Task: estimate the DFT-HSE06 result for the carbon-carbon pair (CN–CN) in cubic BN (in its lowest form at each charge) (remark: not checked against measurements).
Answer: relaxation volume (charge -1, Fermi level at the valence band top) 3.9 Å³, relaxation volume (charge -1, Fermi level at the conduction band bottom) 3.4 Å³, slope of the formation energy with tensile biaxial strain in the (001) plane (charge -1, Fermi level at the valence band top, minimum over orientations) -191 meV/%, slope of the formation energy with tensile biaxial strain in the (001) plane (charge -1, Fermi level at the valence band top, maximum over orientations) -76 meV/%, slope of the formation energy with tensile strain under uniaxial stress along [110] (charge -1, Fermi level at the valence band top, minimum over orientations) -97 meV/% and slope of the formation energy with tensile strain under uniaxial stress along [110] (charge -1, Fermi level at the valence band top, maximum over orientations) 12 meV/%

Task: estimate the DFT-PBEsol result for interstitial Si in cubic Y2O3 (space group Ia-3) (in the lowest form on its migration path) (remark: a rival form or path lies close; not checked against measurements).
Answer: relaxation volume (charge 0) 15.7 Å³

Q: What does DFT-HSE06 give for the boron-beryllium pair (BC–BeSi) in 4H-SiC (space group P63mc) (in its lowest form at each charge) (remark: not checked against measurements)?
A: The relaxation volume (charge -1, Fermi level at the valence band top) is 4.2 Å³, the relaxation volume (charge -1, Fermi level at the conduction band bottom) is 3.8 Å³, the slope of the formation energy with tensile biaxial strain in the (001) plane (charge -1, Fermi level at the valence band top) is -47 meV/%, the slope of the formation energy with tensile strain under uniaxial stress along [100] (charge -1, Fermi level at the valence band top, minimum over orientations) is -64 meV/% and the slope of the formation energy with tensile strain under uniaxial stress along [100] (charge -1, Fermi level at the valence band top, maximum over orientations) is 4 meV/%.

Q: What does DFT-r2SCAN give for the calcium-titanium pair (CaHf–TiHf) in m-HfO2 (in its lowest form at each charge) (remark: not checked against measurements)?
A: The relaxation volume (charge -2, Fermi level at the valence band top) is 6.2 Å³, the relaxation volume (charge -2, Fermi level at the conduction band bottom) is 4.5 Å³, the slope of the formation energy with tensile biaxial strain in the (001) plane (charge -2, Fermi level at the valence band top) is -90 meV/% and the slope of the formation energy with tensile strain under uniaxial stress along [100] (charge -2, Fermi level at the valence band top) is -107 meV/%.

Q: What does DFT-HSE06 give for the carbon-lanthanum pair (CAl–LaAl) in α-Al2O3 (in its lowest form at each charge) (remark: not checked against measurements)?
A: The relaxation volume (charge +1, Fermi level at the valence band top) is 20.0 Å³, the relaxation volume (charge +1, Fermi level at the conduction band bottom) is 28.2 Å³, the slope of the formation energy with tensile biaxial strain in the (001) plane (charge +1, Fermi level at the valence band top) is -404 meV/%, the slope of the formation energy with tensile strain under uniaxial stress along [100] (charge +1, Fermi level at the valence band top, minimum over orientations) is -177 meV/% and the slope of the formation energy with tensile strain under uniaxial stress along [100] (charge +1, Fermi level at the valence band top, maximum over orientations) is -111 meV/%.

Task: estimate the DFT-HSE06 result for the antimony-carbon pair (Sb_Si–C_i) in Si (in its lowest form at each charge).
Answer: relaxation volume (charge +1, Fermi level at the valence band top) 20.4 Å³, relaxation volume (charge +1, Fermi level at the conduction band bottom) 17.6 Å³, slope of the formation energy with tensile biaxial strain in the (001) plane (charge +1, Fermi level at the valence band top, minimum over orientations) -243 meV/%, slope of the formation energy with tensile biaxial strain in the (001) plane (charge +1, Fermi level at the valence band top, maximum over orientations) 15 meV/%, slope of the formation energy with tensile strain under uniaxial stress along [110] (charge +1, Fermi level at the valence band top, minimum over orientations) -124 meV/% and slope of the formation energy with tensile strain under uniaxial stress along [110] (charge +1, Fermi level at the valence band top, maximum over orientations) 48 meV/%

Q: What does DD-r2SCAN give for the lithium-zinc pair (LiGa–ZnGa) in GaN (in its lowest form at each charge) (remark: the pair may not be bound; not checked against measurements)?
A: The relaxation volume (charge -3, Fermi level at the valence band top) is 4.9 Å³, the relaxation volume (charge -3, Fermi level at the conduction band bottom) is -13.2 Å³, the slope of the formation energy with tensile biaxial strain in the (001) plane (charge -3, Fermi level at the valence band top) is -30 meV/%, the slope of the formation energy with tensile strain under uniaxial stress along [100] (charge -3, Fermi level at the valence band top, minimum over orientations) is -11 meV/% and the slope of the formation energy with tensile strain under uniaxial stress along [100] (charge -3, Fermi level at the valence band top, maximum over orientations) is -8 meV/%.

Q: What does DFT-HSE06 give for interstitial Ti in HfSiO4 (space group I41/amd) (in the lowest form on its migration path) (remark: depends on the cell's size; a rival form or path lies close; not checked against measurements)?
A: The relaxation volume (charge +4, Fermi level at the valence band top) is 15.3 Å³ and the relaxation volume (charge +4, Fermi level at the conduction band bottom) is 31.1 Å³.

Task: estimate the DFT-PBEsol result for a nickel interstitial defect (Ni_i) in anatase TiO2 (space group I41/amd) (in the lowest form on its migration path) (remark: a rival form or path lies close; not checked against measurements).
Answer: relaxation volume (charge +2, Fermi level at the valence band top) 6.7 Å³ and relaxation volume (charge +2, Fermi level at the conduction band bottom) 4.3 Å³

Q: What does DFT-r2SCAN give for the carbon-lanthanum pair (CO–LaZr) in baddeleyite (ZrO2) (in its lowest form at each charge) (remark: not checked against measurements)?
A: The relaxation volume (charge -1, Fermi level at the valence band top) is 17.4 Å³, the relaxation volume (charge -1, Fermi level at the conduction band bottom) is 17.2 Å³, the slope of the formation energy with tensile biaxial strain in the (001) plane (charge -1, Fermi level at the valence band top) is -279 meV/% and the slope of the formation energy with tensile strain under uniaxial stress along [100] (charge -1, Fermi level at the valence band top) is -68 meV/%.

Task: estimate the DFT-r2SCAN result for the scandium-titanium pair (ScMg–TiMg) in MgO (in its lowest form at each charge) (remark: the pair may not be bound; not checked against measurements).
Answer: relaxation volume (charge +2, Fermi level at the valence band top) 8.2 Å³ and relaxation volume (charge +2, Fermi level at the conduction band bottom) 27.8 Å³

Q: What does DFT-r2SCAN give for the beryllium-carbon pair (BeAl–CN) in AlN (in its lowest form at each charge) (remark: not checked against measurements)?
A: The relaxation volume (charge 0) is 0.9 Å³, the slope of the formation energy with tensile biaxial strain in the (001) plane (charge 0) is -36 meV/% and the slope of the formation energy with tensile strain under uniaxial stress along [100] (charge 0) is -13 meV/%.

Q: What does DFT-r2SCAN give for the yttrium-hydrogen pair (Y_Zr–H_i) in HfZrO4 (space group Pc) (an ordered alloy, in its lowest form at each charge) (remark: not checked against measurements)?
A: The relaxation volume (charge 0) is 7.5 Å³, the slope of the formation energy with tensile biaxial strain in the (001) plane (charge 0) is -122 meV/% and the slope of the formation energy with tensile strain under uniaxial stress along [100] (charge 0) is -34 meV/%.

Task: estimate the DFT-HSE06 result for titanium incorporated on the aluminum sublattice (TiAl) in AlAs (in its lowest form at each charge) (remark: not checked against measurements).
Answer: relaxation volume (charge 0) 5.9 Å³, slope of the formation energy with tensile biaxial strain in the (001) plane (charge 0, minimum over orientations) -38 meV/%, slope of the formation energy with tensile biaxial strain in the (001) plane (charge 0, maximum over orientations) -11 meV/%, slope of the formation energy with tensile strain under uniaxial stress along [110] (charge 0, minimum over orientations) -19 meV/% and slope of the formation energy with tensile strain under uniaxial stress along [110] (charge 0, maximum over orientations) -6 meV/%

Task: estimate the DD-r2SCAN result for the aluminum-vacancy pair (AlZn–VZn) in ZnSe (in its lowest form at each charge) (remark: not checked against measurements).
Answer: relaxation volume (charge -1, Fermi level at the valence band top) -11.8 Å³, relaxation volume (charge -1, Fermi level at the conduction band bottom) -23.0 Å³, slope of the formation energy with tensile biaxial strain in the (001) plane (charge -1, Fermi level at the valence band top, minimum over orientations) 35 meV/%, slope of the formation energy with tensile biaxial strain in the (001) plane (charge -1, Fermi level at the valence band top, maximum over orientations) 43 meV/%, slope of the formation energy with tensile strain under uniaxial stress along [110] (charge -1, Fermi level at the valence band top, minimum over orientations) 15 meV/% and slope of the formation energy with tensile strain under uniaxial stress along [110] (charge -1, Fermi level at the valence band top, maximum over orientations) 22 meV/%

Task: estimate the DFT-r2SCAN result for the tin-oxygen pair (Sn_In–O_i) in cubic In2O3 (in its lowest form at each charge) (remark: not checked against measurements).
Answer: relaxation volume (charge -1, Fermi level at the valence band top) 5.5 Å³, relaxation volume (charge -1, Fermi level at the conduction band bottom) 0.1 Å³, slope of the formation energy with tensile biaxial strain in the (001) plane (charge -1, Fermi level at the valence band top, minimum over orientations) -64 meV/%, slope of the formation energy with tensile biaxial strain in the (001) plane (charge -1, Fermi level at the valence band top, maximum over orientations) -53 meV/%, slope of the formation energy with tensile strain under uniaxial stress along [110] (charge -1, Fermi level at the valence band top, minimum over orientations) -53 meV/% and slope of the formation energy with tensile strain under uniaxial stress along [110] (charge -1, Fermi level at the valence band top, maximum over orientations) 17 meV/%